First-principles data

HSE06 ΔSCF on r²SCAN geometries run on amorphous InGaZnO_x (In/Ga/Zn molar ratio 1/1/4), Ga atom (neighbours O at 1.83, 1.86 and 1.92 Å; H at 1.56 Å; nearest metal Zn at 2.85 Å; 1.56 Å from the defect) at interstitial H (charge -1; as H on metal; nearest metals Ga at 1.6 Å, Zn at 2.6 Å, Zn at 2.9 Å, Zn at 3.0 Å and Zn at 3.0 Å) (remark: not checked against measurements; a learned potential made the glass; usually not the lowest form at this charge; without the cell's charged background, about 0.2 eV higher per unit of positive charge) finished: Ga 2p chemical shift in binding energy, referenced to the average of all Ga sites in the defect-free film = -0.10 eV
r²SCAN ΔSCF run on a-InGaZnO₄ model prepared by cooling at 3 K/ps, Ga atom (neighbours O at 1.82, 1.84 and 1.88 Å; H at 1.63 Å; nearest metal In at 2.89 Å; 1.63 Å from the defect) at interstitial H (charge -1; as H on metal; nearest metals Ga at 1.6 Å, In at 2.1 Å, Zn at 2.6 Å, Zn at 3.2 Å and Zn at 3.3 Å) (remark: not checked against measurements; a learned potential made the glass; usually not the lowest form at this charge; includes a lasting rearrangement of the glass; without the cell's charged background, about 0.2 eV higher per unit of positive charge) finished: Ga 2p chemical shift in binding energy, referenced to the average of all Ga sites in the defect-free film = -0.09 eV
PBEsol ΔSCF on HSE06 geometries run on SiO₂/GaN (polar faces), Ga atom (bonded to 1 H at 1.54 Å and 3 O at 1.81 to 1.87 Å; bonded to the added H; 2.8 Å into the amorphous SiO2 from the interface at the N face (000-1) of GaN) at interstitial H (charge -1; 4.0 Å into the amorphous SiO2 from the interface at the N face (000-1) of GaN) in a stack (remark: atoms' shifts narrowly missed their lab check; one small model of the interface; atoms move off their sites) finished: ΔEB(Ga 2p) relative to the same atom in the defect-free system = -0.94 eV, initial-state term of ΔEB(Ga 2p) relative to the same atom in the defect-free model = -1.09 eV, final-state contribution to the Ga 2p core-level shift relative to the same atom without the defect = 0.15 eV
HSE06 ΔSCF on r²SCAN geometries run on wurtzite gallium nitride [P6₃mc], Ga_N, charge -2, atom: Ga with 4 Ga at 2.18 Å, part of the defect (remark: such values missed their lab check, which had only other elements) finished: ΔBE(Ga 2p) vs. defect-free bulk = -3.59 eV
r²SCAN ΔSCF on HSE06 geometries run on pseudomorphic Al₀.₅Ga₀.₅N/GaN(0001), Ga atom (bonded to 4 N at 1.95 to 1.97 Å; 1.0 Å into the Al0.5Ga0.5N from the interface at the N face (000-1) of GaN) in a stack (remark: atoms' shifts narrowly missed their lab check; one small model of the interface; the alloy is an ordered stand-in; includes this model's interface dipole) finished: Ga 2p XPS peak shift toward higher binding energy from the average position inside the GaN = 0.06 eV
r²SCAN ΔSCF run on amorphous InGaZnO_x (In/Ga/Zn molar ratio 4/1/1), Ga atom (with a share of the trapped electrons; neighbours O at 1.86, 1.86 and 1.92 Å; nearest metal In at 2.61 Å; 2.62 Å from the defect) at an O vacancy holding one H (charge -1; as H on metal; the missing O was bonded to 3 In and 1 Ga; nearest metals In at 2.2 Å, In at 2.2 Å, Ga at 2.6 Å, In at 2.9 Å and In at 3.0 Å) (remark: not checked against measurements; a learned potential made the glass; metals trap two of the electrons, and in HSE06 such forms are almost never as stable as charge +1; includes a lasting rearrangement of the glass; without the cell's charged background, about 0.2 eV higher per unit of positive charge) finished: Ga 2p chemical shift in binding energy, referenced to the average of all Ga sites in the defect-free film = -0.23 eV
HSE06 ΔSCF on r²SCAN geometries run on amorphous Ga-Zn oxide (Ga:Zn = 5:1), Ga atom (neighbours O at 1.80, 1.85 and 1.90 Å; H at 1.58 Å; nearest metal Ga at 3.08 Å; 1.58 Å from the defect) at an O vacancy holding one H (charge +1; as H on metal; the missing O was bonded to 3 Ga; nearest metals Ga at 1.8 Å, Ga at 2.0 Å, Ga at 2.0 Å, Zn at 3.2 Å and Ga at 3.4 Å) (remark: not checked against measurements; a learned potential made the glass; includes a lasting rearrangement of the glass; without the cell's charged background, about 0.2 eV higher per unit of positive charge) finished: Ga 2p chemical shift in binding energy, referenced to the average of all Ga sites in the defect-free film = -0.13 eV
r²SCAN ΔSCF run on amorphous InGaZnO_x (In/Ga/Zn molar ratio 1/3/2), Ga atom (neighbours O at 1.77, 1.80 and 1.81 Å; nearest metal Ga at 2.83 Å; 2.32 Å from the defect) at an O vacancy (charge +2; the missing O was bonded to 2 Ga and 1 Zn; nearest metals Ga at 2.3 Å, Zn at 2.7 Å, Ga at 3.2 Å, Ga at 3.4 Å and Zn at 3.5 Å) (remark: not checked against measurements; a learned potential made the glass; without the cell's charged background, about 0.2 eV higher per unit of positive charge) finished: Ga 2p chemical shift in binding energy, referenced to the average of all Ga sites in the defect-free film = 0.82 eV
HSE06 ΔSCF on r²SCAN geometries run on ZB gallium arsenide, Y_Ga, charge 0, atom: Ga with 4 As at 2.43 to 2.46 Å, 4.1 Å from the defect (remark: such values missed their lab check, which had only other elements; one k-point can split like atoms by about 0.3 eV) finished: ΔBE(Ga 2p) vs. defect-free bulk = 0.00 eV
LAK ΔSCF on r²SCAN geometries run on amorphous InGaZnO_x (In/Ga/Zn molar ratio 2/1/1), Ga atom (neighbours O at 1.79, 1.85, 1.87 and 1.88 Å; nearest metal In at 2.99 Å), quenched structure 7, no defects (remark: not checked against measurements; a learned potential made the glass) finished: Ga 2p chemical shift in binding energy, referenced to the average of all Ga sites in the defect-free film = -0.09 eV
r²SCAN ΔSCF run on amorphous InGaZnO_x (In/Ga/Zn molar ratio 1/2/1), Ga atom (with a share of the trapped electrons; neighbours O at 1.83, 1.90 and 1.91 Å; nearest metal In at 2.64 Å; 2.0 Å from the defect) at an O vacancy (charge 0; the missing O was bonded to 3 In and 1 Ga; nearest metals In at 1.3 Å, Ga at 2.0 Å, In at 2.4 Å, In at 2.5 Å and Zn at 3.1 Å) (remark: not checked against measurements; a learned potential made the glass) finished: Ga 2p chemical shift in binding energy, referenced to the average of all Ga sites in the defect-free film = -0.10 eV
PBEsol ΔSCF on HSE06 geometries run on In₀.₅Ga₀.₅As(110) with an overlayer of Al₂O₃, Ga atom (bonded to 1 H at 1.59 Å and 3 As at 2.43 to 2.50 Å; 1.2 Å into the In0.5Ga0.5As from the interface) in a stack (remark: atoms' shifts narrowly missed their lab check; one small model of the interface; the alloy is an ordered stand-in) finished: Ga 2p XPS peak shift toward higher binding energy from the average position inside the In₀.₅Ga₀.₅As = -0.43 eV, initial-state (IS) term of the Ga 2p core-level shift (CLS) with the mean line inside the In₀.₅Ga₀.₅As set to zero = -0.50 eV, electronic relaxation contribution to the Ga 2p BE shift from the average over interior gallium atoms of the In₀.₅Ga₀.₅As = 0.07 eV
HSE06 ΔSCF run on amorphous HfO₂ on an amorphous InGaZnO₄ substrate, Ga atom (bonded to 5 O at 1.89 to 2.18 Å; 4.7 Å into the amorphous InGaZnO4 from the interface) in a stack (remark: atoms' shifts narrowly missed their lab check; one small model of the interface) finished: Ga 2p XPS peak shift towards higher binding energy from the average position inside the amorphous InGaZnO₄ = 0.11 eV
LAK ΔSCF on r²SCAN geometries run on amorphous InGaZnO_x (In/Ga/Zn molar ratio 3/2/1), Ga atom (neighbours O at 1.85, 1.87, 1.89 and 1.90 Å; nearest metal In at 3.01 Å), quenched structure 2, no defects (remark: not checked against measurements; a learned potential made the glass) finished: Ga 2p chemical shift in binding energy, referenced to the average of all Ga sites in the defect-free film = 0.79 eV
LAK ΔSCF on r²SCAN geometries run on amorphous InGaZnO_x (In/Ga/Zn molar ratio 5/1/3), Ga atom (with a share of the trapped electrons; neighbours O at 1.86, 1.91 and 1.94 Å; nearest metal Zn at 2.38 Å; 1.71 Å from the defect) at an O vacancy (charge 0; the missing O was bonded to 2 In, 1 Ga and 1 Zn; nearest metals Ga at 1.7 Å, Zn at 1.7 Å, In at 2.5 Å, In at 3.0 Å and Ga at 3.5 Å) (remark: not checked against measurements; a learned potential made the glass) finished: Ga 2p chemical shift in binding energy, referenced to the average of all Ga sites in the defect-free film = -0.78 eV
r²SCAN ΔSCF run on amorphous InGaZnO_x (In/Ga/Zn molar ratio 2/2/1), random atom, pristine structure (remark: not checked against measurements; a learned potential made the glass) finished: Ga 2p core-level shift (CLS) averaged over 16 sites and referenced to the mean Ga binding energy in the defect-free film = -0.10 eV, Ga 2p binding energy minus its mean over Ga atoms in the defect-free film, lowest of 16 sites = -0.48 eV, Ga 2p binding energy minus its mean over Ga atoms in the defect-free film, highest of 16 sites = 0.27 eV, Ga 2p ΔBE spread (1σ over 16 sites) = 0.18 eV, Ga 2p core-level shift (CLS) averaged over the 9 sites with 4 O as bonded neighbours and referenced to the mean Ga binding energy in the defect-free film = -0.06 eV, Ga 2p core-level shift (CLS) averaged over the 7 sites with 5 O as bonded neighbours and referenced to the mean Ga binding energy in the defect-free film = -0.15 eV